Calculated properties

1. Pb2ZnTe3 (Immm): r2SCAN+rVV10 density of states within about 0.2 eV of the Fermi level 0.072 states/eV per atom
2. ScMn2B6 (Immm), spins ferromagnetic: DFT-r2SCAN volume 8.7 Å³/atom
3. tetragonal lutetium pyrogermanate (Lu2Ge2O7) (P43212): MACE-MPA-0 (machine-learned potential) formation energy -2.82 eV/atom
4. monoclinic Ba4GeTeIBr (P2/m): vdW-DF2 volume 45.7 Å³/atom
5. GaS (R-3m): HSE06+D3 electron effective mass 0.52 m_e
6. trigonal InGa5AsSb5 (P3m1), uniaxial strain ε = -1.2% along [0001]: r2SCAN-L computed band gap 0.18 eV
7. monoclinic mercurous azide (HgN3) (P21/c), at 1.5 gigapascals: rev-vdW-DF2 volume 15.6 Å³/atom
8. Ti2MoGe6 (C222), on the lattice of V2MoGe6: DFT-PBEsol elastic Debye temperature 543.5 K
9. orthorhombic In4SnSb2Se (Ama2): DFT-HSE06 (remark: doubtful: it includes the strain energy of another functional's geometry) energy relative to the I-42m order 17.23 meV/atom
10. rhombohedral chromium hafnium carbide Cr2Hf2C3 (R3m), +2% (10-10) biaxial strain, out-of-plane dimension fixed: DFT-r2SCAN computed band gap 0.00 eV
11. tetragonal Ca3AlO4F (I4/mcm): DFT-HSE06 computed band gap 6.40 eV
12. orthorhombic Ta3W2Ru3 intermetallic (Imm2): PET-OMat-S (machine-learned potential) (remark: without LO-TO splitting) highest zone-center phonon 228 cm-1
13. tetragonal tantalum tungsten carbide Ta4WC4 (I4/m): MACE-MPA-0 (machine-learned potential) volume 12.0 Å³/atom
14. orthorhombic Ni6Cu2Zn intermetallic (Fmmm): PET-OMat-S (machine-learned potential) bulk modulus 175 GPa
15. orthorhombic lead mercury zinc selenide PbHg2Zn3Se6 (Pmm2), lattice fixed to that of CdHg2Zn3Se6: DFT-r2SCAN onset of strong absorption (10 per μm) 2.123 eV, reflectance at 589 nm 29.77 %, refractive index at 589 nm 3.337, extinction coefficient at 589 nm 0.444, refractive index at 193 nm 1.900, extinction coefficient at 193 nm 1.841
16. monoclinic MgAg2TeSe4 (P2/m): DFT-HSE06 density of states within about 0.4 eV of the Fermi level 0.134 states/eV per atom
17. monoclinic titanium vanadium platinum selenide TiVPt2Se8 (P2/m), lattice fixed to that of ZrVPt2Se8: GAM magnetic moment 0.10 μB/atom
18. trigonal HgSiS (P3m1): rev-vdW-DF2 onset of strong absorption (10 per μm) 1.176 eV, reflectance at 589 nm 42.37 %, refractive index at 589 nm 3.443, extinction coefficient at 589 nm 2.039, refractive index at 193 nm 1.566, extinction coefficient at 193 nm 2.112
19. triclinic Zr8OsRu intermetallic (P-1), uniaxial strain ε = +1.6% along [001]: r2SCAN+SOC density of states within about 0.2 eV of the Fermi level 1.083 states/eV per atom
20. Rh6CuNiAl4 (I4/mmm), +2.4% biaxial strain in the (001) plane: DFT-PBEsol lattice constant a 4.290 Å, lattice constant c 17.21 Å, density 8.889 g/cm³, mean distance to the nearest neighbour 2.566 Å, shortest distance from Al to its first shell of neighbours 2.551 Å, longest distance from Al to its first shell of neighbours 3.034 Å
21. monoclinic Bi4Te4SeS (P2/m), uniaxial strain ε = -2.25% along [010]: GFN1-xTB (tight binding) volume 27.7 Å³/atom
22. Tm2Mn9Co3As7 (Pm): DFT-PBE lattice constant a 9.620 Å, lattice constant b 3.753 Å, lattice constant c 9.634 Å, β of the conventional cell 119.6 °
23. W2Co3PtNi2 (Pmm2), -1.5% uniaxial strain along [001]: N12 density of states within about 0.2 eV of the Fermi level 0.809 states/eV per atom, energy relative to the unstrained cell 2.297 meV/atom, uniaxial stress, positive in tension -3.850 GPa
24. rhombohedral cobalt bismuth oxide Co3BiO8 (R-3m), at 20 gigapascals: DFT-r2SCAN magnetic moment 0.17 μB/atom
25. In2Ga4AlP7 (R3m), at 4.5 GPa: DFT-PBEsol volume 20.5 Å³/atom
26. scheelite-type BaWO4 (I41/a), -1.5% biaxial strain in the (001) plane: DFT (LDA) computed band gap 4.60 eV
27. Sn3Ge12Pb (P3m1), -1% uniaxial strain along [11-20]: DFT-r2SCAN mean transverse strain 0.249 %
28. orthorhombic La4Au3Ag intermetallic (Pmm2): HSEsol+SOC density of states within about 0.2 eV of the Fermi level 0.542 states/eV per atom
29. cubic TiRuAl2 intermetallic (F-43m), biaxial ε_∥ = +0.75%, (111) plane: vdW-DF-C09 electron effective mass 0.42 m_e
30. monoclinic Pt7In3 intermetallic (C2/m), at 2.5 gigapascals: DFT-PBEsol volume 16.0 Å³/atom
31. cubic potassium barium phosphide KBaP (F-43m): PET-MAD-S 1.6+D3(BJ) (machine-learned potential) shear modulus (Hill average) 12.18 GPa, Young's modulus (Hill average) 31.81 GPa, elastic constant C11 51.79 GPa, elastic constant C12 14.98 GPa, elastic constant C44 9.19 GPa, Poisson's ratio (Hill average) 0.305
32. TaCdCu (P4/nmm): PET-OMat-S (machine-learned potential) formation energy 0.07 eV/atom